Q: What does MACE-MPA-0+D3(BJ) (machine-learned potential) give for LiZrIrSi in F-43m?
A: The formation energy is -0.85 eV per atom.

Task: estimate the mBEEF result for CsMg4SbAs2 in P4/mmm.
Answer: formation energy -0.69 eV per atom

Task: estimate the PET-MAD-S 1.6 (machine-learned potential) result for Ga₅Sb₃Se₃ in Pmm2.
Answer: formation energy -0.41 eV per atom

Q: What does r²SCAN give for Al₂In₄SbPAs₄ in Cm?
A: The formation energy is -0.42 eV per atom.

Task: estimate the GGA-PBEsol result for SnMoS₄ in Pmma (remark: doubtful: the cell's symmetry or starting geometry may have kept it from a lower structure).
Answer: formation energy -0.39 eV per atom

Task: estimate the MACE-MPA-0 (machine-learned potential) result for Ba₄YSbO₈ in Cmmm.
Answer: formation energy -2.77 eV per atom

Task: estimate the RPA@r²SCAN result for W₂CoAl₃ in R3̄m.
Answer: formation energy -0.20 eV per atom

Q: What does PET-OMat-S (machine-learned potential) give for CSe₂ in Pna2₁ (remark: doubtful: it includes the strain energy of another functional's geometry)?
A: The formation energy is 0.66 eV per atom.

Q: What does DFT-LDA give for TiSn₂NbTe₈ in P3m1?
A: The formation energy is -0.30 eV per atom.

Task: estimate the HSE result for In₂ZrBr₂I₄ in C2/m.
Answer: formation energy -1.04 eV per atom

Task: estimate the r²SCAN+D3(BJ) result for C₅H₅FIN in P2₁/m.
Answer: formation energy -0.29 eV per atom

Task: estimate the GGA-PBEsol result for BiTaO₄ in Pnna.
Answer: formation energy -2.31 eV per atom